Calculated properties

Calculations on a (111) superlattice of perovskite SrTiO3 and LaScO3 (3 and 1 cation planes in turn, stress-free) with HSE06 on r²SCAN+rVV10 geometries (remark: not checked against measurements) yield a formation energy relative to 0.75 perovskite SrTiO3 + 0.25 perovskite LaScO3 of 25.3 meV per formula unit.